Calculated properties

With hybrid DFT (HSE06), we obtain for antifluorite Li₂Te (space group #225) (-0.5% biaxial strain in the (001) plane) a calculated energy band gap of 3.15 eV.
With DFT (PBEsol), we obtain for GaRbPH (space group #186) an electron effective mass m* of 0.14 m_0.
Calculations on Sn5MgS4Te2 (space group P3m1) with DFT-LDA (remark: doubtful: it includes the strain energy of another functional's geometry) yield an E_form of -0.37 eV atom⁻¹.
Calculations on BiTlF₄ (space group #123) with DFT (PBEsol) yield an average volume per atom of 17.4 Å3/atom.